[PET-OMat-S (machine-learned potential)] MnS in R-3m, +3.6% biaxial strain in the (0001) plane, other dimensions held: strain energy Es = 11.99 meV atom⁻¹, average of the two in-plane principal stresses (tension taken as positive) = 2.961 GPa
[PBE] tetragonal intermetallic SrZrPd4Ga4 in P4mm, biaxial ε∥ = -4.5%, (001) plane: a-axis length = 3.995 Å, c-axis length = 11.52 Å, calculated density = 7.980 g/cm^3, mean nearest-neighbour distance = 2.624 Å, shortest Sr–X distance (X in the first shell) = 3.111 Å, maximum first-shell bond length around strontium = 3.622 Å
[WC] Hf2S3Se, sheet: reciprocal of the direction-averaged inverse hole effective mass = 0.213 m₀
[PBE] orthorhombic Al4PAs2Sb in Pmm2: calculated lowest direct bandgap = 0.839 eV
[PBE] Mn6Ti2C5 in R-3m: largest single-site spin moment (m_max) = 1.540 μ_B
[PBEsol] orthorhombic Nb2Ta2AsP3 in Pmm2, -2.4% uniaxial strain parallel to [100]: V/N = 15.8 A^3/atom
[HSE06] cubic InB3As4 in P-43m: calculated E_gap = 0.65 eV
[MACE-MPA-0 (machine-learned potential)] InBPAs in R3m: minimum optical phonon frequency ω_min at the Γ point (imaginary modes negative) = 77.40 cm⁻¹
[PBEsol] hexagonal cobalt molybdenum silicide CoMoSi in P-62m, external pressure of 3 GPa: a-axis length = 7.006 Å, c-axis length = 2.633 Å, calculated density = 8.143 g/cm^3, mean nearest-neighbour distance = 2.502 Å, ⟨dNN⟩ (Co site, 13-fold coordination) = 2.646 Å
[PBE+D3(BJ)] trigonal HfSSe in P-3m1, external pressure of 2 GPa: minimum optical phonon frequency ω_min at the Γ point (imaginary modes negative) = 31.49 cm⁻¹
[GW (G0W0@PBE)] GeSiO4 in Cmmm, +2% biaxial strain in the (001) plane: calculated lowest direct bandgap = 5.063 eV
[PBEsol] monoclinic nickel zinc sulfide NiZnS2 in C2/m: calculated density = 4.972 g/cm^3, mean nearest-neighbour distance = 2.222 Å, a-axis length = 6.744 Å, length of lattice vector b = 3.293 Å, c-axis length = 6.516 Å, ∠(a, c) of the conventional cell = 119.7 deg
[GFN1-xTB (tight binding)] monoclinic GeSi2N4 in Cc, +1% equibiaxial strain in (010), other strain components zero: calculated E_gap = 3.28 eV
[PBE] trigonal Zn2SSe in P3m1, biaxial ε∥ = -1.5%, (0001) plane: relative change in the (0001) interplanar spacing = 0.859 %
[PBEsol] KBiHfTiO6 in F-43m (remark: doubtful): reciprocal of the direction-averaged inverse hole effective mass = 1.470 m₀
[LDA+SOC] trigonal GaInSbCl in P3m1, external pressure of 1 GPa: mean density of states in a window of roughly ±0.2 eV centred on EF = 0.316 states/eV per atom